Calculated properties

With rev-vdW-DF2, we obtain for the band of the torsion of OH bonded to Hf (one mode per cell) at the reacting site before the step Hf-O-H* + ZnEt2 → Hf-O-ZnEt* + C2H6 (earlier: HfCl4 binds at O-H and loses Cl as HCl, then H2O replaces the grafted group's Cl with OH, releasing HCl (three times)) on (101) surface of α-cristobalite SiO2 with 4.9 Q³ silanols/nm² (1.6 nm² cell) (remark: not checked against measurements; less sure, as it couples to atoms that were held) an infrared intensity (per cell, field normal to the surface) of 17 km/mol.